Calculations on ordered Sc0.5In0.5N(110) surface in P4/mmm (9.1 Å thick film) with PBEsol yield an ionization energy of 3.86 eV.
With PBEsol, we obtain for ordered CsAg2Cl2I0.5Br0.5 in Pm a lattice parameter along the a axis of 7.740 angstrom, a length of lattice vector b of 5.754 angstrom, a lattice constant c of 8.818 angstrom, a crystallographic density D_x of 4.662 g/cm3, an average nearest-neighbor distance of 2.742 angstrom and an angle between the a and c axes of the conventional cell of 108.4 °.
With PBEsol, we obtain for IrNiSi2(110) surface in Pmm2 (8.9 Å thick film) a workfunction of 5.01 eV.
Calculations on InAl2P3 in P3m1 with HSE06@PBE yield a calculated E_g of 1.96 eV.